First-principles data

r2SCAN gives the (11-20) surface of MgPb3S4 (R-3m) (4.0 Å film) a surface energy γ of 0.21 J m-2. PET-OMAD-S (machine-learned potential) gives an Al<sub>2</sub>Ir<sub>6</sub>B(111) slab (Fm-3m, no. 225) (13.6 Å film) a surface energy γ of 2.18 J m-2. PBEsol gives a Zn<sub>2</sub>Sc(10-10) slab (P6<sub>3</sub>/mmc, no. 194) (13.5 Å film) a surface energy γ of 1.42 J m-2. WC gives a RhCs<sub>4</sub>O<sub>4</sub>(100) slab (I4/m, no. 87) (12.9 Å film) (remark: not the ground state; doubtful: it includes the strain energy of another functional's geometry) a surface energy γ of 0.40 J m-2.